Computed values

Formula & Symmetry & Case & Theory & Remark & Result & expt. \\
\hline
Hf₂Pt₂S₇Se & No. 1 & neutral hafnium interstitial (Hfᵢ), 24 atoms per supercell & HSE06@PBE & - & calculated widest gap near the Fermi level 0.770 eV; calculated gap between filled and empty levels 0.770 eV & - \\
GaS & No. 186 & neutral gallium interstitial (Gaᵢ), 48 atoms per supercell & PBE+D3(BJ) & - & calculated widest gap near the Fermi level 1.101 eV; calculated gap between filled and empty levels 0.000 eV & undoped GaS (phase not stated): band gap 2.5 eV (indirect, bulk) \\
O₂Si & No. 46 & neutral silicon vacancy defect (VSi), 48 atoms per supercell & r²SCAN & - & calculated widest gap near the Fermi level 3.973 eV; calculated gap between filled and empty levels 1.340 eV & undoped O2Si (quartz, P3121): band gap 9.0 eV (approximate) \\
C₆Si₅Sn & No. 8 & antimony replacing tin (SbSn), substitution level 1/4 & GFN1-xTB (tight binding) & - & calculated widest gap near the Fermi level 1.824 eV; calculated gap between filled and empty levels 0.000 eV & - \\
Cd₂SeTe & No. 115 & arsenic replacing tellurium (AsTe), -2.4% (001) epitaxial strain, dopant fraction 1/8 & PBEsol+D3(BJ) & - & calculated widest gap near the Fermi level 0.278 eV; calculated gap between filled and empty levels 0.000 eV & - \\
GeHfN₈Si₂Sn₂ & No. 6 & neutral nitrogen vacancy defect (VN) (site 5 of 8), 28 atoms per supercell & GGA-PBE & - & calculated widest gap near the Fermi level 0.554 eV; calculated gap between filled and empty levels 0.000 eV & - \\
GeO₈SiSn₂ & No. 71 & neutral oxygen vacancy defect (VO) (next to 1 Ge and 2 Sn), 24 atoms per supercell & PBEsol0 & doubtful & calculated widest gap near the Fermi level 1.915 eV & - \\
Ca₃NSb & No. 221 & - & GGA-PBE & - & calculated widest gap near the Fermi level 0.411 eV; calculated gap between filled and empty levels 0.411 eV & - \\
HfS₄Sn & No. 156 & phosphorus replacing sulfur (PS) (site 3 of 4), doped with 6.25% phosphorus & PBEsol0 & - & calculated widest gap near the Fermi level 0.971 eV; calculated gap between filled and empty levels 0.000 eV; net spin moment of the cell 1 μB; largest spin moment on one atom 0.252 μB & - \\
CO₄Si & No. 20 & germanium replacing silicon (GeSi), substitution level 1/4 & GGA-PBEsol & - & calculated widest gap near the Fermi level 5.052 eV; calculated gap between filled and empty levels 5.052 eV & - \\
O₉Pb₃SnTi₂ & No. 1 & neutral lead vacancy defect (VPb) (3-fold site), 45 atoms per supercell & DFT-LDA & doubtful: it relaxed to a cell whose proportions differ from the given one's by over 8% & calculated widest gap near the Fermi level 1.939 eV; calculated gap between filled and empty levels 0.494 eV & - \\
O₄SiSn & No. 65 & antimony replacing tin (SbSn), substitution level 1/4 & PBE+D3 & - & calculated widest gap near the Fermi level 0.541 eV; calculated gap between filled and empty levels 0.000 eV & - \\
MgPbO2 & P4mm & neutral Pb vacancy, 32-atom cell & PBE+D3(BJ) & - & calculated widest gap near the Fermi level 0.765 eV; calculated gap between filled and empty levels 0.765 eV & - \\
W4SeTe7 & P3m1 & neutral Se-on-Te antisite (site 6 of 7), 36-atom cell & GGA-PBE & - & calculated widest gap near the Fermi level 0.511 eV; calculated gap between filled and empty levels 0.511 eV & - \\
HfO₈Zr₃ & No. 111 & neutral zirconium vacancy defect (VZr) (4-fold site), 24 atoms per supercell & HSE06@PBE & - & calculated widest gap near the Fermi level 3.212 eV; calculated gap between filled and empty levels 1.548 eV; net spin moment of the cell 4 μB; largest spin moment on one atom 0.409 μB & - \\
CdHgSTe & No. 115 & neutral tellurium vacancy defect (VTe) (next to 4 Hg), 32 atoms per supercell & GGA-PBE & - & calculated widest gap near the Fermi level 0.440 eV; calculated gap between filled and empty levels 0.440 eV & - \\